Calculated properties

1. a-GaZnO (Ga:Zn = 5:1), Ga atom (neighbours O at 1.81, 1.86, 1.94 and 2.18 Å; H at 1.68 Å; nearest metal Ga at 2.95 Å; 1.68 Å from the defect) at an O vacancy holding two H (charge +2; as one H on metal and a hydroxyl; the missing O was bonded to 3 Ga; nearest metals Ga at 1.9 Å, Ga at 2.0 Å, Ga at 2.1 Å, Zn at 3.0 Å and Ga at 3.1 Å): HSE06 on r2SCAN geometries (remark: such values missed their lab check; a learned potential made the glass) nuclear quadrupole coupling constant C_Q of ⁷¹Ga -27.3 MHz, asymmetry η_Q of the quadrupole coupling tensor 0.23
2. RuTi [Pm-3m], Rh migration by the vacancy mechanism, starting from Rh on Ti's site and a vacancy of Ti, whose lowest pair has Rh moved to Ru's site: optB86b-vdW on r2SCAN geometries (remark: not checked against measurements; the host rearranges differently round the pair and the lone vacancy) solute–vacancy binding energy (positive = attractive) -0.14 eV
3. monoclinic hafnium(IV) oxide [P21/c, #14], Ta(Hf)–H(i), charge +1, spin 1/2, about C1 symmetry, nucleus: Hf with 7 O at 2.04 to 2.24 Å, 3.53 Å from the atom with the most spin: DD-PBE0 on HSE06 geometries (remark: hardly checked against measurements for such a metal; this charge is never the stable one; the isotropic part lacks core polarization) ¹⁷⁷Hf Fermi contact hyperfine interaction 14.2 MHz, ¹⁷⁷Hf anisotropic hyperfine parameter b (A∥ = a + 2b) -0.48 MHz
4. molybdenum-doped GeO2 in the rutile (P42/mnm) structure (Mo on 4.17% of Ge sites, 1.5×10²¹ Mo atoms per cm³), without spin-orbit coupling, periodic arrangement of neutral dopant atoms, undoped bulk r2SCAN cell dimensions: r2SCAN meta-GGA (remark: not checked against measurements) doped-to-undoped conduction band velocity ratio at the filling level for one electron per dopant, corrected for supercell band folding 0.93, conduction-band spectral weight after unfolding, at the energy one electron per impurity atom would reach 91 %, projection of the conduction band onto Mo atoms at the Fermi energy for one electron per dopant atom 2.9 %, contribution of the replaced host atom to the conduction band before doping, at the Fermi level for one electron per dopant 2.3 %
5. Si52N56H16 supercell representing Si-rich amorphous SiN:H with 13 at% H, reaction Si-Si + HCl → Si-Cl + H-Si of one molecule with one Si-Si bond, at one 2.43 Å bond picked for a low transition state, with the attacked Si bonded to 1 H, 2 N and 1 Si, and the leaving Si to 3 N and 1 Si at angles of 91°, 98° and 145° to the bond, before the molecule comes: r2SCAN+rVV10 (remark: the glass is a bond-switching model) Bader charge on the attacked Si atom 2.26 e, QTAIM charge of the leaving Si atom 2.22 e
6. the reaction Si3H8* → SiH3SiH2* + SiH3* on Si-terminated CoSi2(111) precovered with 3.6 CO per nm², 1.12 nm² cell: RPBE//rev-vdW-DF2 (remark: not checked against measurements; an adsorbed state may be short-lived) reaction energy with each species adsorbed separately -0.49 eV
7. amorphous In-Ga-Zn oxide (In:Ga:Zn = 5:1:3), In atom (bonded to 6 O; 3.95 Å from the defect) at an O vacancy holding one H (charge +1; as H on metal; the missing O was bonded to 2 In and 2 Zn; nearest metals In at 1.9 Å, Zn at 2.0 Å, Zn at 2.4 Å, In at 2.6 Å and Ga at 3.5 Å): r2SCAN meta-GGA (remark: such values missed their lab check, which had only other elements; a learned potential made the glass) quadrupole coupling constant C_Q of ¹¹⁵In 192 MHz, asymmetry η_Q of the quadrupole coupling tensor 0.40
8. the gas-phase oxidative addition Rh(Me-amd)(CO) + HF → RhH(Me-amd)F(CO), Me-amd: N,N'-dimethylacetamidinate: transition-state theory with Eckart tunneling on PW6B95-D3(BJ)//ωB97X-D3(BJ) (remark: the same calculation in ωB97M-V missed its lab check on rates; may be far slower at low pressure) log10 of the high-pressure-limit rate constant (cm³ molecule⁻¹ s⁻¹) at 100 °C -15.5, log10 of the high-pressure-limit rate constant (cm³ molecule⁻¹ s⁻¹) at 200 °C -15.1, log10 of the high-pressure-limit rate constant (cm³ molecule⁻¹ s⁻¹) at 300 °C -14.7, log10 of the high-pressure-limit rate constant (cm³ molecule⁻¹ s⁻¹) at 400 °C -14.5